First-principles data

a-InGaZnO4 cooled at a rate of 270 × 10¹² K/s, O atom (neighbours Ga at 1.88 Å (which has 5 O), Ga at 1.92 Å (5 O), In at 2.29 Å (6 O); 2.6 Å from the defect) at interstitial H (charge -1; as H on metal; nearest metals Ga at 1.6 Å, Zn at 2.5 Å, Zn at 2.8 Å, Ga at 3.1 Å and Ga at 3.2 Å) by HSE06 on r2SCAN geometries (remark: such values missed their lab check; a learned potential made the glass; usually not the lowest form at this charge) => ¹⁷O quadrupolar coupling constant C_Q -4.41 MHz, η_Q 0.82